{"formula": "amorphous Al0.68Ti0.19Ba0.13O1.53", "xc": "r²SCAN", "remark": "a learned potential made the glass", "static dielectric constant": 11.436}
{"formula": "amorphous In90Sn10 oxide", "xc": "r²SCAN", "remark": "a learned potential made the glass", "static dielectric constant": 15.854}
{"formula": "amorphous Al0.85Nb0.15Ox", "xc": "r²SCAN", "remark": "a learned potential made the glass", "static dielectric constant": 11.025}
{"formula": "amorphous Al0.47B0.29Ti0.24O1.62", "xc": "r²SCAN", "remark": "a learned potential made the glass", "static dielectric constant": 9.559}
{"formula": "amorphous boron lanthanum silicon oxynitride (B0.55La0.36Si0.09O1.067N0.319)", "xc": "r²SCAN", "remark": "a learned potential made the glass", "static dielectric constant": 13.002}
{"formula": "amorphous zinc tin indium oxide (Sn/(Zn+Sn+In) = 0.16, In/(Zn+Sn+In) = 0.09)", "xc": "r²SCAN", "remark": "a learned potential made the glass", "static dielectric constant": 13.818}
{"formula": "amorphous Se0.43As0.32Te0.25", "xc": "r²SCAN", "remark": "a learned potential made the glass", "static dielectric constant": 21.091}
{"formula": "amorphous Hf0.52Y0.48O1.76", "xc": "r²SCAN", "remark": "a learned potential made the glass", "static dielectric constant": 19.321}
{"formula": "amorphous Se0.7Ge0.25S0.05", "xc": "r²SCAN", "remark": "a learned potential made the glass", "static dielectric constant": 7.493}
{"formula": "amorphous In0.41Sn0.3Mg0.17Ge0.12O1.63", "xc": "r²SCAN", "remark": "a learned potential made the glass", "static dielectric constant": 15.326}
{"formula": "amorphous Hf0.62Ta0.2La0.18O2.01", "xc": "r²SCAN", "remark": "a learned potential made the glass", "static dielectric constant": 20.870}
{"formula": "amorphous silicon calcium oxynitride (Si0.81Ca0.19O0.606N0.803)", "xc": "r²SCAN", "remark": "a learned potential made the glass", "static dielectric constant": 8.246}
{"formula": "amorphous Hf0.55Y0.4Ba0.05O1.75", "xc": "r²SCAN", "remark": "a learned potential made the glass", "static dielectric constant": 17.803}
{"formula": "amorphous Se0.52Ge0.35Sb0.13", "xc": "r²SCAN", "remark": "a learned potential made the glass", "static dielectric constant": 20.740}
{"formula": "amorphous Zr77Al12Ti11 oxide", "xc": "r²SCAN", "remark": "a learned potential made the glass", "static dielectric constant": 21.556}
{"formula": "amorphous In0.67Hf0.19Zn0.14O1.53", "xc": "r²SCAN", "remark": "a learned potential made the glass", "static dielectric constant": 18.186}
{"formula": "amorphous As25Se70S5", "xc": "r²SCAN", "remark": "a learned potential made the glass", "static dielectric constant": 10.070}
{"formula": "amorphous B0.69P0.23Sr0.08O1.69", "xc": "r²SCAN", "remark": "a learned potential made the glass", "static dielectric constant": 4.742}
{"formula": "amorphous silicon aluminum calcium oxynitride (Si0.5Al0.37Ca0.13O1.444N0.16)", "xc": "r²SCAN", "remark": "a learned potential made the glass", "static dielectric constant": 7.565}
{"formula": "amorphous Al0.58Sc0.42Ox", "xc": "r²SCAN", "remark": "a learned potential made the glass", "static dielectric constant": 14.011}
{"formula": "amorphous silicon yttrium oxynitride (Si0.78Y0.22O0.374N1.011)", "xc": "r²SCAN", "remark": "a learned potential made the glass", "static dielectric constant": 11.376}
{"formula": "amorphous S0.64Se0.23Ge0.13", "xc": "r²SCAN", "remark": "a learned potential made the glass", "static dielectric constant": 5.764}
{"formula": "amorphous As0.45Se0.4Ge0.15", "xc": "r²SCAN", "remark": "a learned potential made the glass", "static dielectric constant": 11.360}
{"formula": "amorphous B0.56Al0.23Na0.21O1.29", "xc": "r²SCAN", "remark": "a learned potential made the glass", "static dielectric constant": 5.224}